Computed values

Calculations on LiMnNaO2 (P-4m2, no. 115) (element: Mn) with PBEsol+U+V yield a mean Hubbard parameter U from linear-response calculations of 6.31 eV, an average metal–ligand intersite Hubbard V from linear response of 1.02 eV and a d-orbital contribution to the valence band maximum from PBEsol+U+V of 31 %.
Calculations on Ba(PF6)2 (P-1) with r2SCAN+rVV10 yield a theoretical density of 3.70 g cm⁻³, an E_hull (compound itself excluded from the hull) of -22 meV/atom and an atomization energy per atom of 4.52 eV per atom.
With DFT (r2SCAN), we obtain for a (112)-oriented NiSiTh surface (I4_1md, no. 109) (non-spin-polarized) a γ_surf of 1.41 J/m^2.
With r2SCAN+U, we obtain for CoO6PtRh2 (R3, no. 146) a theoretical density of 8.67 g cm⁻³ and an E_hull (compound itself excluded from the hull) of 89 meV/atom.